DFT results

hydroxylated MgO(111) surface with 13.1 bridging OH groups per nm², Mg atom (in C5H5MgO3; bonded to C, and to 3 O of the surface) of the adsorbed product of the step O-Mg(C5H5)* + O3 → O-Mg(C5H5O3)* (earlier: MgCp2 binds at O-H and loses Cp as CpH), areal coverage of 1.09 per square nanometer by PBEsol ΔSCF on r2SCAN+rVV10 geometries (remark: its lab check passed, but had no case like this; its calibration, in a metal, may not carry over; the product may have lower forms) → core-level Mg 2p3/2 binding energy (from the vacuum level of the adsorbate-free surface, calibrated to one measured line) 52.05 eV
MoI* → Mo* + I* on Si-terminated Mo3Si(110) with 11.8 Si/nm² preadsorbed, simulation cell of 1.35 nm² in the surface plane by r2SCAN+rVV10//rev-vdW-DF2 (remark: the same calculation in rev-vdW-DF2 missed its lab check on clean surfaces' barriers; the surface itself rearranges; the barrier may be too high, as the path starts above the reactants' lowest state) → activation barrier from the adsorbed reactant 0.60 eV, reverse activation barrier from the separately adsorbed products 0.32 eV
amorphous Ga-Zn mixed oxide with a molar Ga-to-Zn ratio of 1:1, H atom (neighbours Ga at 1.62 Å (which has 3 O), Ga at 2.10 Å (4 O); nearest O at 2.53 and 2.68 Å) at an O vacancy holding one H (charge +1; as H on metal; the missing O was bonded to 2 Ga and 2 Zn; nearest metals Ga at 1.8 Å, Ga at 2.1 Å, Zn at 2.4 Å, Zn at 2.4 Å and Zn at 3.5 Å) by r2SCAN (remark: such values missed their lab check, which had only other elements; a learned potential made the glass) → quadrupole coupling C_Q of ²H 0.074 MHz, field-gradient asymmetry η 0.03
SiF3CH3/HfSi(210) adsorption system (Si-terminated surface, crystal axes chosen so that b < c < a) by rev-vdW-DF2 (remark: this method missed its lab check on binding energies) → harmonic free energy of adsorption at 10 Pa (200 °C) 0.62 eV, harmonic free energy of adsorption at 10 Pa (300 °C) 0.86 eV, harmonic free energy of adsorption at 10 Pa (400 °C) 1.09 eV
amorphous In-Ga mixed oxide with a molar In-to-Ga ratio of 2:1, O atom (bonded to 2 In and 2 Ga at 1.87 to 2.33 Å), undefected host, quenched structure no. 4 by r2SCAN with semicore states (remark: such values missed their lab check; a learned potential made the glass) → quadrupole coupling C_Q of ¹⁷O -2.64 MHz
m-ZrO2, Ta_Zr–Mg_Zr, charge -2, spin 1/2, about C1 symmetry, nucleus: Zr with 7 O at 1.98 to 2.37 Å, 3.87 Å from the atom with the most spin by HSE06 → net spin on the atom (in its Voronoi cell) 0.030 electrons, net s spin on the atom (in its PAW sphere) 0.003 electrons, net d spin on the atom (in its PAW sphere) 0.024 electrons
reaction Ru(acac)2(CO)2* → Ru(CH3C(O)CHC(CH2)O)(acac)(CO)2* + H* on Al/Ru-terminated RuAl(110), acac: acetylacetonate by harmonic transition-state theory on rev-vdW-DF2 (remark: this method missed its lab check on barriers) → log10 of the forward rate constant in s⁻¹ (200 °C) 13.0, log10 of the forward rate constant in s⁻¹ (300 °C) 13.1, log10 of the forward rate constant in s⁻¹ (400 °C) 13.1, log10 of the backward rate constant in s⁻¹ (300 °C, per site at unit coverages) 2.6, log10 of the reaction probability per collision from the gas (300 °C) 0.0
SiF3N(CH3)2 adsorbed on Si-terminated ZrSi2(021) (c < a < b) by optB88-vdW//rev-vdW-DF2 (remark: the same calculation in rev-vdW-DF2 missed its lab check on binding energies) → harmonic free energy of adsorption at 10 Pa (200 °C) 0.65 eV, harmonic free energy of adsorption at 10 Pa (300 °C) 0.90 eV, harmonic free energy of adsorption at 10 Pa (400 °C) 1.15 eV